At the r2SCAN molecular dynamics level, one impact of a neutral 25 eV He atom on bare W(100) (incident along the normal, on a line that passes 1.41 Å from W at the top and 1.74 Å from W at the top, slab at 0 K, depths below the host's highest atom, negative above it) (remark: one trajectory, not a mean) shows a ΔE_pot at 12.4 fs of 14.69 eV, a ΔE_pot at 13.4 fs of 20.16 eV, a ΔE_pot at 21.9 fs of 14.75 eV, a ΔE_pot at 29.8 fs of 2.65 eV, a ΔE_pot at 34.1 fs of 1.57 eV and a ΔE_pot at 40.3 fs of 1.94 eV. According to r2SCAN molecular dynamics, one impact of a neutral 25 eV Ar atom on fluorinated m-HfO2(-111) (18.3 F/nm²) (incident along the normal, aimed at a point 0.1 Å from the highest atom, which is F, on a line that passes 0.08 Å from F 1.8 Å above the top and 0.69 Å from Hf at the top, slab at 0 K, depths below the host's highest atom, negative above it) (remark: the total energy wasn't well conserved; one trajectory, not a mean) has a ΔE_pot at 97.9 fs of 14.45 eV, a ΔE_pot at 138.3 fs of 12.83 eV and a ΔE_pot at 390.3 fs of 8.67 eV.